Simulation summary

Within PBEsol, the point defect Li_In (6-fold site) in Pd2In3 in P-3m1 (1 of 18 replaced) (remark: doubtful) is found to have a mean density of states in a window of roughly ±0.4 eV centred on E_F of 0.283 states/eV per atom. BaRu2O6 in Pbam was studied in r2SCAN, where its atomic volume equals 13 Å³ per atom. Within r2SCAN, a (11-20) surface slab of Zr3O (≈11-Å-thick layer) is found to have a work function of 3.3 eV. A neutral Cl vacancy (4-fold site) in Cs2AgCl7 in C2/m (30-atom cell) was studied in HSE06 (remark: doubtful: the run may have ended in a false, metastable or unconverged electronic or spin state), where its computed widest band gap in the vicinity of the Fermi level equals 1.227 eV, its computed gap between the highest occupied and lowest unoccupied levels equals 0.000 eV and its max. atomic spin moment m_s equals 0.189 Bohr magnetons. Within mBEEF, a (100) surface slab of SrPdAl3 (≈13-Å-thick layer) (remark: doubtful) is found to have a mean density of states in a window of roughly ±0.2 eV centred on E_F of 0.476 states/eV per atom. Within r2SCAN, a (100) slab of Ni5Ge in C2/m (t_film = 14.7 Å) is found to have a mean density of states in a window of roughly ±0.2 eV centred on E_F of 0.911 states/eV per atom, a spin polarization near the Fermi level of -51.07 % and a max. atomic spin moment m_s of 0.618 Bohr magnetons. Within r2SCAN+SOC, Sb substituting for Bi (next to 6 Hf) in Hf3TiBi2P2 in P3m1 (1 in 8) is found to have a mean density of states in a window of roughly ±0.4 eV centred on E_F of 0.322 states/eV per atom. Within r2SCAN, the point defect Ir_Co in Co2NiGa3 in P4/mmm (1 of 8 replaced) is found to have a substitutional energy of -0.4 eV. A (100) film of HfRhPtIn (about 8 Å thick, with Pb for the outermost In) was studied in HSE06, where its work function equals 4.3 eV. Within vdW-DF3-opt2, the point defect P_N (site 2 of 2) in MgCN2 in Pnma (1 of 16 replaced) (remark: doubtful: it includes the strain energy of another functional's geometry) is found to have a substitutional energy of 3.5 eV. Within HSE06, a (101) slab of ZrTiAg in P4/nmm (t_film = 9.7 Å) is found to have a mean density of states in a window of roughly ±0.2 eV centred on E_F of 0.756 states/eV per atom. Co5Pd in P-3m1 was studied in LDA, where its net magnetization equals 1.4 μB/atom. A (010) slab of MgZn2S3 in Imm2 (t_film = 11.6 Å) was studied in OFR2 (remark: doubtful: it includes the strain energy of another functional's geometry), where its surface energy per unit area equals 0.5 J m-2. Within optPBE-vdW, the (010) surface of Sr4Cu2Al3 in C2/m (6.0 Å film) is found to have a work function of 2.8 eV. A (100) slab of MoAl in P4/nmm (t_film = 6.4 Å) was studied in PBEsol, where its mean density of states in a window of roughly ±0.2 eV centred on E_F equals 0.879 states/eV per atom. Within r2SCAN, Ti substituting for Y (site 1 of 2) in La3YO6 in R-3 (1 in 4) is found to have a unit-cell parameter a of 10.17 Å, a lattice parameter c of 11.45 Å, an average bond length at the dopant site (6 nearest neighbors) of 2.091 Å and a relative change in volume per atom of -2.341 %. The point defect B_Sb in rhombohedral Sb2Te3 in R-3m (1 of 14 replaced) was studied in CAM-B3LYP, where its computed widest band gap in the vicinity of the Fermi level equals 2.866 eV and its computed gap between the highest occupied and lowest unoccupied levels equals 2.866 eV. In the lab, undoped Sb2Te3 (rhombohedral, R-3m) shows a band gap of 0.3 eV. Ge substituting for Ga in In3Ga2N5 in I-4m2 (1 in 10) was studied in r2SCAN+D3(BJ)-ATM, where its substitutional energy equals 1.1 eV. A (010) slab of InGa4As4Sb in Cm (t_film = 4.1 Å) was studied in LDA, where its VBM depth below vacuum equals 5.2 eV. Within PBEsol, CaCu2Si in R-3m (remark: without LO-TO splitting) is found to have a top zone-centre optical mode of 344 1/cm. In2Te in P-3m1 was studied in r2SCAN, where its unit-cell parameter a equals 4.388 Å and its lattice parameter c equals 5.586 Å. Within PBEsol, Zr6IrCu5 in Cmmm (remark: without LO-TO splitting) is found to have a top zone-centre optical mode of 211 1/cm. A (010) slab of Ta2Rh3 in Fdd2 (t_film = 13.1 Å) was studied in HSE06, where its work function equals 4.5 eV. The point defect Tl_Cd in wurtz-stannite Ag2CdSiS4 (1 of 4 replaced) was studied in r2SCAN, where its unit-cell parameter a equals 7.791 Å, its b equals 6.999 Å, its lattice parameter c equals 6.638 Å, its average bond length at the dopant site (4 nearest neighbors) equals 2.802 Å and its relative change in volume per atom equals 1.700 %. Within r2SCAN, a (110) surface slab of MgZrAg (thickness: approx. 12 Å, indexing: ordered cell, substitution: Zn for outermost Ag) is found to have a computed band-gap energy of 0.0 eV. The point defect Va_S^× in BaAg2GeS4 in I222 (32-atom supercell, elemental reference states) was studied in r2SCAN, where its formation energy E_f equals 2.0 eV. A (010) slab of La3Ag3In in P-1 (t_film = 11.2 Å) was studied in r2SCAN+SOC, where its mean density of states in a window of roughly ±0.2 eV centred on E_F equals 1.024 states/eV per atom. Within sX-LDA, a (100) slab of RbKMgH4 in I4mm (t_film = 6.1 Å) (remark: doubtful: it includes the strain energy of another functional's geometry) is found to have a surface energy per unit area of 0.4 J m-2. Y3Au3Ag3In2Ga in Imm2 was studied in WC, where its mean density of states in a window of roughly ±0.4 eV centred on E_F equals 0.363 states/eV per atom. The point defect Va_O^× (site 4 of 5) in Sc2AlNbO7 in Cm (33 atoms/cell) was studied in HSE06, where its average outward movement of the atoms coordinating the defect site equals -0.012 Å and its largest displacement of a host atom equals 0.188 Å. Within TM, Heusler TiFe2Al is found to have a mean density of states in a window of roughly ±0.2 eV centred on E_F of 0.876 states/eV per atom, a mean Fermi speed of 2.121 10⁵ m/s, a spin polarization near the Fermi level of -80.41 % and a max. atomic spin moment m_s of 0.589 Bohr magnetons. A (110) slab of Ni3AgAl4 in P4/mmm (t_film = 10.2 Å) was studied in HSE06 (remark: doubtful), where its work function equals 4.7 eV.